Computed values

[r2SCAN meta-GGA] niobium aluminum carbide (Nb₃Al₂C) (space group P4₁32, No. 213): shear modulus = 123 GPa, Young's modulus = 307 GPa